First-principles data

| formula | space group | case | theory | remark | result |
|---|---|---|---|---|---|
| CsHfLaO6Zr | Cm, monoclinic | (1,1) superlattice | PBE | - | mass per unit volume 7.131 g/cm³; average nearest-neighbor distance 2.212 angstrom; lattice constant a 5.976 angstrom; unit-cell parameter b 5.925 angstrom; c-axis lattice parameter 8.384 angstrom; lattice parameter β (conventional cell) 90.00 degrees |
| ordered In0.5Ga0.5S | - | 2D sheet, bilayer, 180° twist, S on top of Ga | PBE+D3(BJ) | doubtful | electron affinity (EA) 4.34 eV |